Computed values

Si vacancy near the SiO2/4H-SiC(11-20) interface, in 4H-SiC, 5.3 Å from interface 1, site coordinated by 4 C by r2SCAN (remark: one site in one model; the same calculation in HSE06 missed its lab check) => (-1/-2) charge transition level above the VBM of 4H-SiC 2.00 eV, (-2/-3) charge transition level above the VBM of 4H-SiC 2.39 eV